DFT results

Crystal	System	Theory	Remark	Initial-state O 1s core-level binding energy shift relative to the O average in the defect-free film [eV]	O 1s binding energy shift in the initial-state approximation, relative to the same atom without the defect [eV]
amorphous InGaZnO4	O atom (bonded to 2 Ga and 1 Zn; 3.58 Å from the defect) at an O vacancy holding two H (charge 0; as two H on metals; the missing O was bonded to 3 In and 1 Zn; nearest metals In at 2.1 Å, In at 2.3 Å, Zn at 2.3 Å, In at 2.4 Å and Zn at 2.9 Å)	DFT-r2SCAN	not checked against measurements; a learned potential made the glass; includes a lasting rearrangement of the glass; with the core hole its sign may differ	-0.58	0.01